N on C's site near the interface of nitrided SiO2 on the polar faces of 4H-SiC, d = 6.4 Å into 4H-SiC, interface 1, 4H-SiC (0001) (Si face)/nitrided SiO$_{2}$ by TASK (remark: one site in one model; shallow levels aren't counted) → stable charge state across the 4H-SiC band gap 1 e